Calculated properties

| crystal | case | theory | remark | core-level Ta 4f7/2 binding energy (from the Fermi level, calibrated to one measured line) [eV] | core-level Ta 4f7/2 binding-energy shift (relative to the substrate's own line) [eV] | initial-state part of the Ta 4f7/2 shift (relative to the substrate's own line) [eV] | final-state (screening) part of the Ta 4f7/2 shift (relative to the substrate's own line) [eV] |
|---|---|---|---|---|---|---|---|
| uncovered (110) face of tantalum | surface Ta atom (bonded to 10 Ta, and to C and O of the adsorbate; 0.1 Å above the adsorbate-free surface's top heavy atom) beside intact adsorbed acetic acid, coverage 0.81 per nm² | r²SCAN ΔSCF on r²SCAN+rVV10 geometries | at best metastable, as a reacted form is lower | 22.17 | 0.61 | 0.67 | -0.06 |